{"formula": "1T-SnSe2", "sg": "P-3m1", "xc": "r2SCAN+rVV10", "percentage change in lattice constant a for a volume change of 1%": 0.10, "percent c-axis strain at 1% volumetric strain": 0.80}
{"formula": "Ba2P2O7 (barium pyrophosphate)", "sg": "#62", "xc": "r²SCAN", "percentage change in lattice constant a for a volume change of 1%": 0.27, "percent change in lattice parameter b per 1% change in volume": 0.33, "percent c-axis strain at 1% volumetric strain": 0.40}
{"formula": "wolframite-type magnesium molybdate", "xc": "r²SCAN", "percentage change in lattice constant a for a volume change of 1%": 0.33, "percent change in lattice parameter b per 1% change in volume": 0.42, "percent c-axis strain at 1% volumetric strain": 0.25}
{"formula": "MnRb2Te2", "sg": "#72", "xc": "r2SCAN+rVV10", "percentage change in lattice constant a for a volume change of 1%": 0.38, "percent change in lattice parameter b per 1% change in volume": 0.34, "percent c-axis strain at 1% volumetric strain": 0.28}
{"formula": "CuFe2Ge2", "sg": "#51", "xc": "r²SCAN", "percentage change in lattice constant a for a volume change of 1%": 0.32, "percent change in lattice parameter b per 1% change in volume": 0.34, "percent c-axis strain at 1% volumetric strain": 0.34}
{"formula": "tetragonal RuTa", "xc": "r²SCAN", "percentage change in lattice constant a for a volume change of 1%": 0.31, "percent c-axis strain at 1% volumetric strain": 0.37}
{"formula": "Al2Si2Sr3", "sg": "#71", "xc": "r²SCAN", "percentage change in lattice constant a for a volume change of 1%": 0.26, "percent change in lattice parameter b per 1% change in volume": 0.42, "percent c-axis strain at 1% volumetric strain": 0.32}
{"formula": "AgZr2(PO4)3 (silver zirconium phosphate)", "sg": "#167", "xc": "r²SCAN", "percentage change in lattice constant a for a volume change of 1%": 0.26, "percent c-axis strain at 1% volumetric strain": 0.48}